First-principles data

| formula | system | theory | remark | core-level Ru 3d5/2 binding energy (from the Fermi level, calibrated to one measured line) [eV] | core-level Ru 3d5/2 binding-energy shift (relative to the substrate's own line) [eV] |
|---|---|---|---|---|---|
| Ru(0001)-p(2×2)-O (θ = 1/4, hcp sites) | surface Ru atom (bonded to H, O and 9 Ru; 1.1 Å below the adsorbate-free surface's top heavy atom; one of 2 alike) beside reacted SiHCl3 (split into Cl2Si (on O and Ru), H (on Ru) and Cl (on Ru)), coverage 0.99 per nm² | PBEsol ΔSCF on r²SCAN+rVV10 geometries | its lab check passed, but had no case like this; other products may be lower | 280.02 | 0.03 |